crystal; space group; case; theory; result
Ta3SbO10; Pm; -0.8% uniaxial strain along [100]; MACE-MPA-0 (machine-learned potential); atomic volume 17.0 Å3/atom
Pb2SnTiO6; P4/mmm; -; HSE06; calculated energy band gap 3.06 eV
RbN3; P4/mmm; -; PBEsol; atomic volume 19.2 Å3/atom
WMoS4; P-3m1; -0.5% biaxial strain in the (0001) plane; r²SCAN+D3(BJ)+SOC; atomic volume 17.8 Å3/atom
MoSSe; -; freestanding sheet; GFN1-xTB (tight binding); calculated energy band gap 1.27 eV
YRe2SiC; Cmcm; under biaxial strain of +1% in the (001) plane; PBE; "largest Si–ligand distance in the first coordination shell 2.502 angstrom; strain along the (001) plane normal -1.005 %"
In2GaScN4; I-4; under biaxial strain of +0.8% in the (100) plane; CHGNet 0.3.0 (machine-learned potential); "elastic strain energy 0.347 meV per atom; ⟨σ∥⟩ (tension positive) 0.496 GPa"
zinc-blende SiGe; F-43m; -; PET-OMat-S (machine-learned potential); atomic volume 22.0 Å3/atom